formula & symmetry & case & theory & remark & result \\
\hline
BaV2F6 & P-31m & neutral F vacancy, 27-atom cell, from the pure elements & r²SCAN & not the ground state & energy of formation 6.13 eV \\
Li & - & thin (0001)-oriented layer, thickness: approx. 15 Å & HSE06 & - & workfunction 3.23 eV \\
YSc2Al & P4/mmm & - & HSE06 & - & electronic density of states near the Fermi level (within about 0.4 eV) 1.030 states/eV per atom \\
SrPt2GaAl & I-4m2 & - & r²SCAN & - & unit-cell edge length a 4.228 Å; c-axis lattice parameter 11.15 Å \\
SrMg2In9 & P4/mmm & Li dopant on a Mg site (Li_Mg), substituted fraction x = 1/8 & HSE06 & - & electronic density of states near the Fermi level (within about 0.4 eV) 0.372 states/eV per atom \\
Y2Sc2CSb2 & I4/mmm & neutral Sb-on-Y antisite (Sb_Y), supercell size: 35 atoms, reference: pure elements & LDA & doubtful: it includes the strain energy of another functional's geometry & energy of formation 3.00 eV \\
AgGeAsO5 & C2/c & neutral vacant Ag site (Vac_Ag), supercell size: 32 atoms & r²SCAN & - & calculated maximum bandgap in the neighbourhood of the Fermi energy 1.430 eV; calculated highest occupied to lowest unoccupied eigenvalue gap 0.000 eV \\
LaIr2GeSi & I4mm & - & PBEsol & - & volume per atom 17.7 Å3/atom \\